Computed values

At the DFT (r2SCAN) level, hexagonal HfNbN2 [No. 187] (same cell size and shape as HfWN2) shows a phonon contribution to the c-axis resistivity at 300 K of 66.20 μΩ cm and an e-ph coupling constant of 0.523.
According to DFT (r2SCAN), D022 TiAl3 [I4/mmm] (remark: doubtful) has a phonon contribution to the c-axis resistivity at 300 K of 10.09 μΩ cm. Experiment gives TiAl3 (I4/mmm) a resistivity of 20 μΩ cm (film, approximate value).